{"formula": "Na3B5O8S", "sg": "No. 14", "case": "(100) face", "xc": "r2SCAN", "surface energy [J/m²]": 0.42}
{"formula": "FeCo2B", "sg": "Pnma", "case": "(110) surface", "xc": "RPBE", "adsorption energy of atomic oxygen at the GGA-RPBE level [eV]": -0.81, "adsorption energy of atomic carbon at the GGA-RPBE level [eV]": 1.52, "RPBE adsorption energy difference E_ads(C) − E_ads(O) [eV]": 2.327}
{"formula": "Pb2HfF8", "sg": "C2/m", "xc": "r2SCAN", "enthalpy of formation [eV/atom]": -3.25}
{"formula": "Cs12Pb11GaBr24Cl12", "sg": "No. 1", "xc": "r2SCAN", "bulk modulus K [GPa]": 17}